Computed values

Formula, System, Functional, Remark, Log10 of the uptake rate on Ru(0001) over that on chlorinated cristobalite (150 °C), Log10 of the uptake rate on Ru(0001) over that on chlorinated cristobalite (250 °C), Log10 of the uptake rate on Ru(0001) over that on chlorinated cristobalite (350 °C)
bare Ru(0001) versus α-cristobalite SiO2(101) with 4.9 Cl per nm², "initial uptake of tricarbonyl(trimethylenemethane)ruthenium after the inhibitor (dimethylamino)trimethylsilane (100 Pa; a full layer wherever it stays), precursor at 10 Pa", transition-state theory on optB88-vdW//r2SCAN+rVV10 (no better than guessing on published processes), "r2SCAN+rVV10 missed its lab check on sticking probabilities; first steps on ideal surfaces, not a film's selectivity; this approach missed its lab check on selectivity; uptake on Ru(0001) is rough", 3.3, 2.2, 1.5